CrMoAs2 (Pmc21), (010) surface, 12.5 Å film by LDA (remark: doubtful: it includes the strain energy of another functional's geometry) -> surface energy 2.56 J m⁻²
FeCo2NiPd (P-1) by PBEsol -> calculated energy gap 0.00 eV
Mg3ScPt12 (P4/mmm), neutral Pt vacancy (site 3 of 5), 32-atom cell by HSE06 -> near-Fermi-level density of states (DOS, window half-width ≈ 0.4 eV) 0.610 states/eV per atom
ordered GaAs<sub>0.5</sub>Sb<sub>0.5</sub> (Pmn2<sub>1</sub>), (100) surface, d<sub>slab</sub> = 10.4 Å by r2SCAN -> electron affinity (EA) 4.00 eV